Simulation summary

Within r²SCAN+SOC, Ca3In4Ge2 [P31m] is found to have an average DOS within approximately ±0.4 eV of the Fermi level of 0.343 states/eV per atom.

Within DFT-HSE06, P substituting for C in Nb4AuSiC2 [P-6m2] (1 in 8) is found to have an average DOS within approximately ±0.4 eV of the Fermi level of 0.374 states/eV per atom.